Computed values

DFT (r2SCAN) run on InZnP [R-3m, no. 166] finished: spectral width of the indefinite-permittivity range = 0.18 eV, average interband contribution to Im(ε) in the 800–2500 nm range = 8.9
DFT (r2SCAN) run on Li3Ni3Sn2 [R3m] finished: spectral width of the indefinite-permittivity range = 0.00 eV, average interband contribution to Im(ε) in the 800–2500 nm range = 41
DFT (r2SCAN) run on AuCu5Ge [Cmmm, no. 65] finished: spectral width of the indefinite-permittivity range = 0.00 eV, average interband contribution to Im(ε) in the 800–2500 nm range = 38
DFT (r2SCAN) run on Ga4Cu2NiSr [R-3m, no. 166] finished: spectral width of the indefinite-permittivity range = 0.41 eV, average interband contribution to Im(ε) in the 800–2500 nm range = 25
DFT (r2SCAN) run on IrRhLa2Ge4 [Amm2, no. 38] finished: spectral width of the indefinite-permittivity range = 0.00 eV, average interband contribution to Im(ε) in the 800–2500 nm range = 23
DFT (r2SCAN) run on CuCaP2 [Fmm2, no. 42] finished: spectral width of the indefinite-permittivity range = 0.36 eV, average interband contribution to Im(ε) in the 800–2500 nm range = 16
DFT (r2SCAN) run on Sc3CSe2 [C2/m, no. 12] finished: spectral width of the indefinite-permittivity range = 0.28 eV, average interband contribution to Im(ε) in the 800–2500 nm range = 1.4
r2SCAN+rVV10 run on NiCu2Te3 [P21/m, no. 11] finished: spectral width of the indefinite-permittivity range = 0.00 eV, average interband contribution to Im(ε) in the 800–2500 nm range = 32
DFT (r2SCAN) run on Zn4AuCu4 [I4/mmm, no. 139] finished: spectral width of the indefinite-permittivity range = 0.00 eV, average interband contribution to Im(ε) in the 800–2500 nm range = 17
DFT (r2SCAN) run on Ca2Pt3Si [R-3m] finished: spectral width of the indefinite-permittivity range = 0.00 eV, average interband contribution to Im(ε) in the 800–2500 nm range = 39
DFT (r2SCAN) run on AlIn5Sr [P4/mmm, no. 123] finished: spectral width of the indefinite-permittivity range = 0.00 eV, average interband contribution to Im(ε) in the 800–2500 nm range = 50
DFT (r2SCAN) run on Al11Ba [I41/amd, no. 141] finished: spectral width of the indefinite-permittivity range = 0.00 eV, average interband contribution to Im(ε) in the 800–2500 nm range = 106
DFT (r2SCAN) run on CaLaIrGa [Amm2] finished: spectral width of the indefinite-permittivity range = 0.00 eV, average interband contribution to Im(ε) in the 800–2500 nm range = 37
DFT (r2SCAN) run on ScRh5Zn4 [P4/mmm] finished: spectral width of the indefinite-permittivity range = 0.00 eV, average interband contribution to Im(ε) in the 800–2500 nm range = 26
DFT (r2SCAN) run on ZnMgCa [Cmcm, no. 63] finished: spectral width of the indefinite-permittivity range = 0.00 eV, average interband contribution to Im(ε) in the 800–2500 nm range = 33
DFT (r2SCAN) run on RhWV4 [C2/m, no. 12] finished: spectral width of the indefinite-permittivity range = 0.00 eV, average interband contribution to Im(ε) in the 800–2500 nm range = 56
DFT (r2SCAN) run on ZnPd3Sr2Ge4 [P-4m2, no. 115] finished: spectral width of the indefinite-permittivity range = 0.00 eV, average interband contribution to Im(ε) in the 800–2500 nm range = 30
DFT (r2SCAN) run on InAu2Pd5Ca2 [P4/mbm, no. 127] finished: spectral width of the indefinite-permittivity range = 0.00 eV, average interband contribution to Im(ε) in the 800–2500 nm range = 33
DFT (r2SCAN) run on Ga4AuY5 [P4/mmm, no. 123] finished: spectral width of the indefinite-permittivity range = 0.00 eV, average interband contribution to Im(ε) in the 800–2500 nm range = 38
r2SCAN+rVV10 run on BiY4AsTe2 [P2/m, no. 10] finished: spectral width of the indefinite-permittivity range = 0.00 eV, average interband contribution to Im(ε) in the 800–2500 nm range = 5.9
DFT (r2SCAN) run on IrRuSrB2 [I-4m2, no. 119] finished: spectral width of the indefinite-permittivity range = 0.09 eV, average interband contribution to Im(ε) in the 800–2500 nm range = 3.9
DFT (r2SCAN) run on MnNbB4 [P6/mmm, no. 191] finished: spectral width of the indefinite-permittivity range = 0.00 eV, average interband contribution to Im(ε) in the 800–2500 nm range = 24
DFT (r2SCAN) run on Sn5La4Ge2 [P2/m, no. 10] finished: spectral width of the indefinite-permittivity range = 0.00 eV, average interband contribution to Im(ε) in the 800–2500 nm range = 44
DFT (r2SCAN) run on SnAu3Ca4 [Pmm2, no. 25] finished: spectral width of the indefinite-permittivity range = 0.00 eV, average interband contribution to Im(ε) in the 800–2500 nm range = 28